We ran RPBE ΔSCF on r²SCAN+rVV10 geometries on a surface Ni atom (bonded to 8 Al and 6 Ni; 2.1 Å below the surface's top heavy atom; one of 8 alike) of clean (110)-oriented NiAl surface (remark: its lab check passed, but had no case like this) and found that its nickel 2p3/2 electron binding energy below the Fermi level after calibration against a single experimental peak is 852.82 eV and its Ni 2p3/2 binding energy shift relative to the substrate peak is -0.05 eV.
We ran PBEsol ΔSCF on r²SCAN+rVV10 geometries on a surface Ni atom (bonded to H and 4 Si, and to Si of the adsorbate; 0.1 Å above the adsorbate-free surface's top heavy atom) beside reacted SiH4 (split into SiH3 (on Ni and Si) and H (on Si)) on bare NiSi(010), in the setting Pnma, whose b is the shortest axis (coverage 0.89 per nm²) (remark: its lab check passed, but had no case like this; the thin slab distorts; the surface is metastable, as it has a lower form; its calibration, in a metal, may not carry over; other products may be lower) and found that its nickel 2p3/2 electron binding energy below the Fermi level after calibration against a single experimental peak is 853.19 eV.